With TASK, we obtain for a regular O atom (as a self-trapping site) near the interface of amorphous HfO2 on amorphous SiO2 (4.6 Å into the amorphous HfO2 from interface 2, at a site bonded to 2 Hf) (remark: one site in one model; one charge is only metastable; the glass itself may hold the carrier; the same calculation in HSE06 missed its lab check) a +1/0 CTL referenced to the VBM of amorphous HfO2 of -0.30 eV.